Compound, Space group, Method, Calculated density [g/cc], Energy relative to the most stable decomposition products [meV/atom], Energy of cohesion [eV per atom], D(E_F) [per eV per atom]
Hf5Mg3B8, #164, DFT (r2SCAN), 8.41, 11, 6.20, 0.21
Hf2ScN, #10, DFT (r2SCAN), 10.19, 11, 6.47, 0.36